First-principles data

Compound	Symmetry	Case	Method	Remark	Formation energy E_f [eV]
Mg3CdZn2Se6	Cm	neutral Mg vacancy (site 2 of 3), 36-atom cell, from the pure elements	PBEsol+D3(BJ)	doubtful: it includes the strain energy of another functional's geometry	5.10